Calculated properties

Formula  Space group  System  Theory  Remark  Result  experiment
La2Pd2PNO2  P4mm  -  HSE06  doubtful: this method may have relaxed the cell to another structure than the given one  average DOS within approximately ±0.2 eV of the Fermi level 0.201 states/eV per atom  -
MnS₂Zn  P4̄m2, tetragonal  -  LDA  -  largest on-site spin moment 3.809 Bohr magnetons; m_h* (harmonic average over directions) 1.423 m_e; highest Γ-point phonon frequency of the simulation cell 321.1 cm⁻¹  -
Ge4RuP4  P1  +3% biaxial strain in the (001) plane  r²SCAN  without LO-TO splitting  highest-frequency Γ mode without LO–TO splitting 399 cm⁻¹  -
Ga2Al3As3Sb2  Imm2  +1.5% biaxial strain in the (001) plane  PBEsol  -  calculated min. direct gap 0.643 eV  -
MgSiO3  R32  at 2 GPa  PBEsol  -  calculated min. direct gap 5.382 eV  MgSiO3 (enstatite, Pbca) at ambient pressure: band gap = 8.8 eV (300 K, normal-incidence specular reflectance)
Se₈Te₃W  R3̄m, rhombohedral  -  HISS  -  average DOS within approximately ±0.4 eV of the Fermi level 0.277 states/eV per atom  -
CdMg₂O₄Zn  R3̄m, rhombohedral  at 10 GPa  PBEsol+D3(BJ)  -  calculated band gap E_g 2.02 eV  -
Sr2CoAuP  P4/mmm  -  HSE06  -  enthalpy of formation -0.36 eV/atom  -
Al₂AsP  I4̄2d, tetragonal  -  PBEsol  -  enthalpy of formation -0.51 eV/atom  -
IrRhTi₄  P4/mmm, tetragonal  -  PBEsol  -  lowest optical phonon frequency at Γ (imaginary shown as negative) 102.0 cm⁻¹; phonon contribution to the basal-plane electrical resistivity at 300 K 8.464 μΩ·cm; c-axis resistivity due to electron-phonon scattering at 300 K 14.98 μΩ·cm; electron-phonon coupling parameter 0.150; electron MFP at 300 K 16.00 nm  -
Zn3S2Se  I-4m2  -1.5% biaxial strain in the (100) plane  LDA  -  calculated min. direct gap 1.522 eV  -
MgZn3Te4  P-43m  +3% biaxial strain in the (110) plane  r²SCAN  -  V/N 31.0 Å³/atom  -